Computed values

## (213̄1) twin in hcp Ru doped with Cr at the boundary, solute on the Ru site 1.7 Å away from the interface plane, boundary area of 0.93 nm² per solute atom
DFT (r2SCAN) results
remark: this method missed its lab check
segregation energy from a substitutional site in bulk Ru (negative if bound): -0.22 eV